[rev-vdW-DF2//r2SCAN+rVV10] bare Ru(0001), reaction Ru(acac)2(CO)2 → Ru(acac)2(CO)* + CO* (Ru(acac)2(CO)2 = bis(acetylacetonato)dicarbonylruthenium) at a full inhibitor layer of acetic acid (bound by AcOH → C2H3O2* + ½ H2; 7.6 per nm²), 1.57 nm² cell (remark: not checked against measurements; from a constrained structure, not a true saddle; its electronic state is in doubt; the inhibitors move aside, over an unknown barrier): transition-state level, with the zero of energy at the separated reactants = 5.88 eV, activation energy E_a referenced to the adsorbed state = 6.31 eV, inhibitor-induced shift in transition-state energy (inhibited minus uninhibited surface, each at its best site) = 8.88 eV